Computed values

formula & system & theory & remark & result \\
\hline
InGaZnO$_{4}$ (amorphous, surface OH: 6.9 nm⁻²) & loss peak (mostly the O-H stretch of hydrogen-bonded OH bonded to Ga and In) in the infrared difference spectrum (after less before, reacting groups only, field normal to the surface, 20 cm-1 line width) of the step O-GaMe2* + H2O → O-GaMe(OH)* + CH4 (earlier: GaMe3 binds at O-H and loses Me as CH4), 1.2 nm² cell & r2SCAN+rVV10 & such values missed their lab check in r2SCAN+rVV10; one small patch, and a learned potential made the glass; the product may have lower forms & harmonic vibrational frequency 3386 1/cm \\
H-terminated Si(100)-(2×1) (one H per dimer atom) & band of the C-C stretch of CH bonded to two C and Ru (the lower in wavenumber of 2 such; one mode per cell) at the reacting site after the step Si-H* + RuCp2 → Si-Ru(C5H5)* + CpH, 1.2 nm² cell & rev-vdW-DF2 & the product may have lower forms & average bond length for the stretching mode 1.436 Å \\